Simulation summary

1. tetragonal Cr1 Ni4 (#87): PBEsol volume 10.4 Å³/atom